Calculated properties

LAK with a full core hole on r²SCAN geometries gives an O atom (neighbours Zn at 1.90 Å (which has 4 O), Zn at 1.97 Å (5 O), In at 2.11 Å (6 O), Zn at 2.26 Å (5 O)) in amorphous InGaZnO4 (a-InGaZnO4) (no defects, quench #3, broadening = 1 eV, energy calibrated to expt. ZnO peak) (remark: not checked against measurements; a learned potential made the glass) a σ_peak (O K-edge absorption, 1st of 2 peaks) of 0.90 Mb and a peak absorption cross section at the oxygen K edge (2nd peak out of 2) of 1.04 Mb.